DFT results

formula	symmetry	functional	result
Ba1 Cs1 Sb1 Sn1 Te2	Cmcm	PBE	net spin moment 0.0 μB/atom
B2 F1 K1 O3	P-3	r2SCAN	rigidity modulus 38 GPa; modulus of elasticity 93 GPa
Al1 Ti6 Zn1	P-6m2	PBE	net spin moment 0.0 μB/atom
Os1 Re1 Sc1	Cmcm	r2SCAN	net spin moment 0.0 μB/atom
Ir4ZnB3	Amm2	PBE	formation energy -0.3 eV per atom
Li1 Mg1 Mn2 S4	I-4	HSE06	electronic band gap at the HSE06 level 0.00 eV
NiMnSe2	Pmc21	r²SCAN+rVV10	formation energy -0.5 eV per atom
As1 Cl1 Te1	P3m1	r²SCAN+D4	formation energy -0.4 eV per atom
Gd1 Mg2 Yb2	I4/mmm	PBE	net spin moment 0.0 μB/atom
K3Au2O4	Cmcm	r2SCAN	mass density 5.60 g/cm3; energy above the convex hull of competing phases 53 meV per atom; atomization energy per atom 3.27 eV per atom
Ag1 F1	P6_3/mmc	r2SCAN	energy cost of F2 loss 4.06 eV per molecule; first-step weight loss due to F2 release 3.7 %
Ga1 I3	R-3	HSE06	calculated band gap E_g 2.0 eV